First-principles data

Within r²SCAN ΔSCF on r²SCAN+rVV10 geometries, a Cl atom (bonded to Si) of intact adsorbed Si(nPr)Cl3 on clean Ru(0001) surface (surface concentration Γ = 0.99 nm⁻²) (remark: not checked against measurements; at best metastable, as a reacted form is lower; the hole is probably overscreened in this small cell; a charge-transfer final state, so the main line may lie higher) is found to have a core-level Cl 2p3/2 binding-energy shift (relative to Cl bonded to Si in gaseous Si(nPr)Cl3, after adding the adsorbate-free surface's work function) of -0.42 eV and a final-state (screening) part of the Cl 2p3/2 shift (relative to Cl bonded to Si in gaseous Si(nPr)Cl3, after adding the adsorbate-free surface's work function) of -1.74 eV.
Within RPBE ΔSCF on r²SCAN+rVV10 geometries, a Cl atom (bonded to Hf, and to Ir of the surface; one of 3 alike) of intact adsorbed HfCl4 on clean Ir(111) surface (surface concentration Γ = 0.98 nm⁻²) (remark: not checked against measurements) is found to have a Cl 2p3/2 binding energy plus the adsorbate-free surface's work function minus the 2p3/2 binding energy of Cl bonded to Hf in gaseous HfCl4 of -2.27 eV.
Within r²SCAN ΔSCF on r²SCAN+rVV10 geometries, a Cl atom (in Cl3Si2; bonded to Si; one of 3 alike) of the adsorbed product of the step O-H* + (O)2Si(SiCl3)Cl* → (O)3Si(SiCl3)* + HCl (earlier: Si2Cl6 binds at O-H and loses Cl as HCl, then the grafted group loses Cl as HCl to another O-H; SiCl3 = trichlorosilyl) on amorphous SiO2 with 4.1 OH per nm² (coverage 0.69 per nm²) (remark: not checked against measurements; one small patch, and a learned potential made the glass; the surface is metastable, as it has a lower form; the product may have lower forms) is found to have a Cl 2p3/2 core-level shift (CLS) from the line of Cl bound to Si in gas-phase Si2Cl6 of -0.57 eV, an initial-state component of the Cl 2p3/2 binding energy shift with respect to Cl bound to Si in gaseous Si2Cl6 of -0.15 eV and a final-state contribution to the Cl 2p3/2 core-level shift relative to Cl bonded to Si in gas-phase Si2Cl6 of -0.42 eV.